Computed values

Crystal & Case & Functional & Transition-state N–O bond length for the bond being broken [Å] & Rigid-slab imaginary frequency at the first-order saddle point, given as a positive number [1/cm] & net Bader charge of the adsorbate at the transition state [e] & ZPE correction to the forward barrier [eV] \\
\hline
N2O(ads) → N2(ads) + O(ads) on Ru(0001) at a CH2CHCH2 precoverage of 2.9 nm⁻² & 1.02 nm² cell & rev-vdW-DF2 & 1.68 & 423 & -1.30 & -0.03 \\